formula, symmetry, system, theory, result, experiment
rhombohedral Ti₅CN₄, R3̄m, -, r2SCAN+rVV10, density 5.34 g/cm³; energy above competing phases 11 meV/atom; cohesive energy 6.98 eV/atom; states at Fermi level 0.39 per eV per atom, -
orthorhombic Sc₆Ni₅, Immm, -, DFT (r2SCAN), phonon-limited resistivity at 300 K along the best direction 20.19 μΩ cm, -
antiperovskite Ni₃ZnC, -, -, DFT (r2SCAN), volume 10.4 Å³ per atom, -
ThRu2P2, Pnma, -, DFT (r2SCAN), energy of formation -1.14 eV per atom, -
orthorhombic Y₃CBi, Cmmm, -, "Ziman's formula (on r2SCAN's electron-phonon coupling, with PBEsol's spin-orbit correction)", "rise of the phonon-limited resistivity with temperature at 300 K in r2SCAN, with any correction for spin-orbit coupling 0.368 % per K", -
orthorhombic Ca₃Au(1 0 1) slab, Pnma, -, r2SCAN+rVV10, surface energy 0.70 J/m², -
tetragonal Pd₄Au₃Ga, P4/mmm, -, r2SCAN+rVV10, plasma frequency along a 5.77 eV; plasma frequency along b 5.77 eV; plasma frequency along c 6.72 eV; highest plasma frequency of any direction 6.72 eV, -
orthorhombic Ba₂Sc₂O₅, Ima2, temperature: 300, hybrid DFT (HSE06), lattice thermal conductivity in its best direction at 300 K by the Boltzmann equation in HSE06 3.44 W/(m K); mean lattice thermal conductivity with one isotope of each element at 300 K by the Boltzmann equation in HSE06 2.92 W/(m K); share of the heat-carrying phonons' scattering that is by four-phonon collisions at 300 K by the Boltzmann equation in HSE06 10.8 %; free path beyond which half of the heat is carried at 300 K by the Boltzmann equation in HSE06 45.7 nm; lattice thermal conductivity along a at 300 K by the Boltzmann equation in HSE06 2.51 W/(m K); lattice thermal conductivity along b at 300 K by the Boltzmann equation in HSE06 2.81 W/(m K), -
MgSe2O5, Pbcn, -, DFT (r2SCAN), shear modulus 38 GPa; Young's modulus 96 GPa, -
rhombohedral Zn₃In₂O₆, R3m, -, DFT (r2SCAN), net moment 0.00 μB per atom, -
orthorhombic FeB₂ (iron diboride), Pnma, element: Fe, "r2SCAN, calibrated", isomer shift of ⁵⁷Fe 0.01 mm/s, -
tetragonal PbBiO₂Br (lead bismuth oxybromide), I4mm, -, hybrid DFT (HSE06), calculated band gap 2.63 eV, PbBiO2Br (anti-ThCr2Si2 type): band gap = 2.47 eV
stannite Cu₂ZnSiTe₄, -, -, a fit to the RPA's screening (on r2SCAN's bands), inverse range of the screening 1.18 Å⁻¹, -
monoclinic InIr₂O₆, P2₁/m, -, "Meep, on r2SCAN with the gap of HSE06", wire-grid extinction ratio at 365 nm 12.2 dB; wire-grid transmittance at 365 nm 68 %, -
triclinic TlPdF₆, P1̄, -, r2SCAN+rVV10, largest atomic moment 0.60 μB; magnetisation 0.00 T; lead of parallel spins over the best other order -3 meV per magnetic atom, -
cubic Sr₂YNbO₆ (strontium yttrium niobate), Fm3̄m, (1 0 0)-oriented surface, r2SCAN+rVV10, surface energy 1.23 J/m², -